Al<sub>2</sub>Ta<sub>5</sub>ZrC<sub>4</sub> (No. 164), substitutional W impurity at the Ta site (WTa) (site 3 of 3), substituted fraction x = 1/20 by r2SCAN+SOC (remark: doubtful: it includes the strain energy of another functional's geometry) → ΔE<sub>sub</sub> 2.04 eV
BiPdBaSb (No. 11), neutral Ba vacancy (VBa), periodic cell with 32 atoms by HISS → electronic DOS in a window of about ±0.4 eV centered on the Fermi energy 0.325 states/eV per atom
Co<sub>7</sub>Nb<sub>3</sub>Ta<sub>3</sub> (No. 160) by r2SCAN → electronic DOS in a window of about ±0.4 eV centered on the Fermi energy 1.141 states/eV per atom
AgLaF<sub>4</sub> (101) surface (No. 123), t<sub>film</sub> = 13.2 Å by PET-MAD-S 1.6 (machine-learned potential) → surface energy 0.45 J m-2
Sn<sub>5</sub>O<sub>6</sub> (No. 14), substitutional Se impurity at the O site (SeO) (site 2 of 3), substituted fraction x = 1/24 by r2SCAN+rVV10 → lattice constant a 13.80 angstrom, unit-cell parameter b 4.949 angstrom, c 5.782 angstrom, mean dopant-site bond length (CN = 3) 2.598 angstrom, change in average atomic volume 4.487 %
KAlS2 (C2/c), neutral K vacancy, 32-atom cell, from the pure elements by MACE-MPA-0 (machine-learned potential) → ΔE<sub>f</sub> 2.22 eV
BaS<sub>3</sub> (100) surface (No. 41), t<sub>film</sub> = 6.8 Å by HSE06 → surface energy 0.24 J m-2
BiMoTi<sub>2</sub> (No. 123), neutral Bi vacancy (VBi), 32-atom host supercell, chemical potentials taken from the elemental phases by TM (remark: doubtful: it includes the strain energy of another functional's geometry) → ΔE<sub>f</sub> 1.92 eV